{"compound": "low-density a-InGaZnO₄ model with ρ = 5.24 g·cm⁻³", "system": "O atom (neighbours Ga at 1.89 Å (which has 4 O), In at 2.05 Å (5 O), In at 2.09 Å (6 O); 3.39 Å from the defect) at interstitial H (charge -1; as H on metal; nearest metals Ga at 1.6 Å, Zn at 2.4 Å, Zn at 2.4 Å, Zn at 2.8 Å and In at 3.0 Å)", "method": "r2SCAN", "remark": "not checked against measurements; a learned potential made the glass; usually not the lowest form at this charge; without the cell's charged background, about 0.2 eV higher per unit of positive charge; with the core hole its sign may differ", "O 1s binding energy shift without final-state effects, relative to the O average in the defect-free film [eV]": -0.63, "initial-state O 1s core-level shift (CLS) from the same atom's binding energy in the pristine structure [eV]": -0.46}